| compound | case | method | remark | average initial-state O 1s core-level binding energy shift relative to the same atoms in the defect-free structure [eV] |
|---|---|---|---|---|
| amorphous InGaZnO4 (cooled at 270 K/ps) | 13 O atoms (those within 4 Å of the defect) at interstitial H (charge -1; as H on metal; nearest metals Zn at 1.7 Å, In at 1.9 Å, Ga at 2.9 Å, In at 3.1 Å and Ga at 3.5 Å) | r2SCAN | not checked against measurements; a learned potential made the glass; usually not the lowest form at this charge; includes a lasting rearrangement of the glass; without the cell's charged background, about 0.2 eV higher per unit of positive charge | -0.10 |